We ran DFT-PBEsol on LiCu4Ge [F-43m] and found that its density is 7.15 g/cm³ and its states at Fermi level is 0.50 per eV per atom.
When the v_Al[0] defect in tetragonal Al1 In1 Sb2 [P-4m2, tetragonal] is calculated with r²SCAN+rVV10, the change of the net moment by a vacancy is 0.00 μB.
When PaNS [Pnma] is calculated with DFT-HSE06, the calculated band gap is 1.41 eV.
We ran DFT-r2SCAN on orthorhombic Sc2 Si1 [Pnma, orthorhombic] and found that its formation energy is -0.66 eV per atom.
When the (301) surface of TiBeSi [Pnma] is calculated with DFT-r2SCAN, the surface energy is 2.33 J/m².
When Na3HI2 [Cmcm] is calculated with DFT-r2SCAN, the shear modulus is 7 GPa and the Young's modulus is 18 GPa.
We ran DFT-HSE06 on VRe5N3 [P63mc] and found that its calculated band gap is 0.00 eV.
We ran DFT-r2SCAN on trigonal B2 Hf1 N2 O9 Sn3 Ti2 [P312, trigonal] and found that its magnetic moment is 0.00 μB per atom.